First-principles data

When Mg2TeI2 (R-3m) is calculated with r2SCAN+rVV10, the formation energy from the elements is -1.1 eV atom⁻¹. We ran r2SCAN+rVV10 on C15 LuRh2 (Fd-3m) and found that its formation energy from the elements is -0.8 eV atom⁻¹.